Formula & Symmetry & Case & Theory & Calculated band gap [eV] \\
\hline
BiAs3 & R-3m & (0001) surface, 7.3 Å film & WC & 0.0 \\